Ge4Si2V3 (C222) | DFT (r2SCAN) | formation energy: -0.2 eV per atom
B4ReW3 (Imm2) | DFT (r2SCAN) | formation energy: -0.3 eV per atom
Y3ScO6 (Ia-3) | DFT (r2SCAN) | formation energy: -3.8 eV per atom
Cl2S2Zr (C2/m) | HSE06+D3 | formation energy: -1.6 eV per atom
Br3PbRb (Pnma) | r²SCAN+rVV10 | formation energy: -1.5 eV per atom
HfTe2 (P6_3mc) | r²SCAN+rVV10 | formation energy: -1.0 eV per atom
Ir3Mg (I4/mmm) | DFT (r2SCAN) | formation energy: -0.2 eV per atom
As2H36Mg15Os6 (Imm2) | DFT (r2SCAN) | formation energy: -0.4 eV per atom